* SiH2I2 adsorbed on (100)-oriented, Co/Si-terminated CoSi after prior adsorption of 5.1 I atoms per nm², surface cell area 1.17 nm²: rev-vdW-DF2 (remark: it may split as it lands; the search may have missed a lower arrangement of the layer) q_Bader(ads) -0.01 e, change in work function due to adsorption 0.17 eV, highest harmonic vibrational frequency of the adsorbate 2202 cm⁻¹
* (2×1) phase of H-covered Ge(001), reaction SnCl2(g) + H* → SnHCl2* (insertion in a surface bond) at a surface Ge atom, 2.56 nm² surface cell: r2SCAN+rVV10 R(Sn-Ge) in the transition-state geometry, new bond 2.75 Å, R(Sn-H) in the transition-state geometry, new bond 1.88 Å, TS bond length of the Ge–H bond that is cleaved 2.10 Å, lower limit of the transition-state imaginary frequency 248 cm⁻¹